First-principles data

RPBE on PBEsol geometries run on tungsten (space group Im-3m), Hf_W at a ⟨100⟩-type edge dislocation, Burgers vector ⟨100⟩, line along ⟨011⟩, glide plane (011), one defect per 8.9 Å of line (remark: the same calculation in r2SCAN missed its lab check) finished: E_b to the dislocation, positive if attractive = 1.14 eV